First-principles data

## Ag1 Cu1 Y1 (space group #63)
PET-OMat-S (machine-learned potential) results
formation energy: -0.26 eV/atom

## Zn3CdSe4 (space group Amm2)
DFT-PBEsol results
highest zone-centre vibration of the computed cell: 227.2 cm⁻¹
energy of mixing from CdSe and ZnSe in the P42/mnm structure: 13.50 meV/atom